Computed values

PtSeO3 in No. 11, holes
functional: r²SCAN + SOC
maximum S²σ/τ at room temperature: 13 ×10¹⁰ W/(m K² s)
maximum S²σ/τ at 600 K: 23 ×10¹⁰ W/(m K² s)
maximum S²σ/τ at 900 K: 24 ×10¹⁰ W/(m K² s)